{"formula": "Nb (110)/YF3 (001) (β-YF3 type)", "xc": "r2SCAN+rVV10 with HSE06 band edges", "electron Schottky barrier [eV]": 3.34}
{"formula": "Ag (111) [Fm-3m] on La (111) [Fm-3m], lattice match 2", "xc": "r2SCAN+rVV10", "work of separation W_sep [J/m²]": 2.11, "minimum interfacial distance [angstrom]": 3.02, "ΔΦ (film relative to the substrate) [eV]": 1.19}
{"formula": "LaRhO3 (100) [Pnma]/SnTe (110) [Fm-3m] stack", "xc": "r2SCAN+rVV10 with HSE06 band edges", "valence-band offset (film minus the substrate) [eV]": -1.44, "conduction-band offset (film minus the substrate) [eV]": 0.453}
{"formula": "CaS (100) [Fm-3m] on Th2N2Te (101) [I4/mmm], lattice match 2", "xc": "r2SCAN+rVV10", "work of separation W_sep [J/m²]": 0.800, "minimum interfacial distance [angstrom]": 2.47, "interface dipole (ID) [eV]": 0.873}
{"formula": "Ti3N", "sg": "R-3c", "xc": "r2SCAN meta-GGA", "average volume per atom [Å^3/atom]": 13.8}
{"formula": "Pnma BaCu2S2(100) on Fd-3m Si(111), fit 3", "xc": "r2SCAN+rVV10", "work of separation W_sep [J/m²]": 2.12, "minimum interfacial distance [angstrom]": 2.22, "interface dipole (ID) [eV]": -0.163}
{"formula": "TmNiSb (100) [F-43m] with a Pd (100) [Fm-3m] overlayer", "xc": "r2SCAN+rVV10 with HSE06 band edges", "remark": "this method failed a lab check: a barrier's change between two metals on one substrate; 4f levels left out", "electron Schottky barrier [eV]": 0.234, "hole Schottky barrier [eV]": 0.149}
{"formula": "SrMoO4 (001) [I41/a] on ZnO (11-20) [P63mc]", "xc": "r2SCAN+rVV10", "work of separation W_sep [J/m²]": 1.23, "minimum interfacial distance [angstrom]": 2.00, "interface dipole (ID) [eV]": -0.221}
{"formula": "InP/In0.8125Al0.1875As heterojunction on InP(001)", "xc": "HSE06 + spin-orbit coupling", "conduction-band offset (second layer minus the first layer) [eV]": -0.204, "valence-band offset (first layer minus the second layer) [eV]": -0.429, "computed Eg(first layer) [eV]": 1.38, "computed Eg(second layer) [eV]": 0.751}
{"formula": "Cu deposited on CdS (000-1)", "xc": "r2SCAN with HSE06 band edges", "remark": "this method failed a lab check: a barrier's change between two contacts on one III–V crystal; this method failed a lab check: a barrier's change between two nitrides or other such compounds on Si or Ge", "electron Schottky barrier [eV]": 0.293, "hole Schottky barrier [eV]": 1.87, "experimental value": "Cu on CdS: Schottky barrier for electrons = 0.5 eV (300 K, n-type)"}
{"formula": "MgS (100) [Fm-3m]/C (100) [Fd-3m] stack", "xc": "r2SCAN+rVV10 with HSE06 band edges", "valence-band offset (film minus the substrate) [eV]": -2.91, "conduction-band offset (film minus the substrate) [eV]": -4.38}
{"formula": "In0.4375Al0.5625As0.25P0.75/In0.0625Ga0.9375As0.875P0.125 heterojunction on GaAs(001)", "xc": "HSE06 + spin-orbit coupling", "conduction-band offset (second layer minus the first layer) [eV]": -0.195, "valence-band offset (first layer minus the second layer) [eV]": -0.557, "computed Eg(first layer) [eV]": 2.08, "computed Eg(second layer) [eV]": 1.33}
{"formula": "Ta on amorphous Al2O3", "xc": "r2SCAN with HSE06 band edges", "remark": "a learned potential made the glass; doubtful", "hole Schottky barrier [eV]": 4.56}
{"formula": "P63/mmc Mg(0001) on R-3m CdCl2(0001)", "xc": "r2SCAN+rVV10", "minimum interfacial distance [angstrom]": 3.50, "interface dipole (ID) [eV]": -0.141}
{"formula": "BaSnO3 (100) [Pm-3m] on CsAu (100) [Pm-3m], lattice match 2", "xc": "r2SCAN+rVV10", "work of separation W_sep [J/m²]": 0.821, "minimum interfacial distance [angstrom]": 2.89, "interface dipole (ID) [eV]": 3.65}
{"formula": "Fm-3m Ag(110) on P212121 Ag2SiO3(001)", "xc": "r2SCAN+rVV10 with HSE06 band edges", "remark": "this method failed a lab check: a barrier's change between two metals on one substrate", "electron Schottky barrier [eV]": 0.411, "hole Schottky barrier [eV]": 1.61}
{"formula": "HfS2 (0001) [P-3m1] on AlN (10-10) [P63mc], lattice match 3", "xc": "r2SCAN+rVV10", "work of separation W_sep [J/m²]": 0.470, "minimum interfacial distance [angstrom]": 2.55, "interface dipole (ID) [eV]": -0.0911}
{"formula": "AlN (10-10) [P63mc] on HfO2 (001) [P42/nmc], lattice match 4", "xc": "r2SCAN+rVV10", "work of separation W_sep [J/m²]": 2.49, "minimum interfacial distance [angstrom]": 1.77, "interface dipole (ID) [eV]": -0.598}
{"formula": "Fd-3m Si(100) on R-3m CaGa2As2(10-14)", "xc": "r2SCAN+rVV10 with HSE06 band edges", "valence-band offset (film minus the substrate) [eV]": -0.784, "conduction-band offset (film minus the substrate) [eV]": -0.0711}
{"formula": "Tl (0001)/Sr-terminated SrHfO3 (010) (orthorhombic perovskite type)", "xc": "r2SCAN+rVV10", "remark": "this method failed a lab check: a work of adhesion's change between two substrates", "work of separation W_sep [J/m²]": 0.580, "work of adhesion (lesser of the work of separation and twice the metal surface energy) [J/m²]": 0.583, "Young's contact angle [deg]": 76.0}
{"formula": "BaWO4 (101) [I41/a] on SiO2 (110) [I-42d]", "xc": "r2SCAN+rVV10", "minimum interfacial distance [angstrom]": 1.60, "interface dipole (ID) [eV]": -1.79}
{"formula": "Fm-3m Th(110) on Fm-3m Cu(110), fit 4", "xc": "r2SCAN+rVV10", "work of separation W_sep [J/m²]": 3.13, "minimum interfacial distance [angstrom]": 2.70, "ΔΦ (film relative to the substrate) [eV]": -1.36}
{"formula": "Si2C2H3Cl5", "sg": "P-1", "xc": "GW (G0W0 from r2SCAN)", "computed band gap [eV]": 8.16}
{"formula": "Na2Se (110) [Fm-3m] with a Mg (0001) [P63/mmc] overlayer, lattice match 3", "xc": "r2SCAN+rVV10 with HSE06 band edges", "remark": "this method failed a lab check: a barrier's change between two metals on one substrate", "electron Schottky barrier [eV]": 0.432, "hole Schottky barrier [eV]": 2.52}